{"formula": "isolated Ag(ads) on biaxially strained Rh(111) (ε = −3%, compressive)", "xc": "PBEsol", "distance to the closest Rh atom at the energetically most favorable site [Å]": 2.68, "zad − z_top(clean) at the lowest-energy site [Å]": 2.21, "net atomic charge from Bader analysis at the most stable site [e]": 0.15, "adatom spin moment magnitude (Hirshfeld) at the preferred adsorption site [μB]": 0.00, "energy in the hcp hollow less that in the fcc hollow [eV]": 0.022}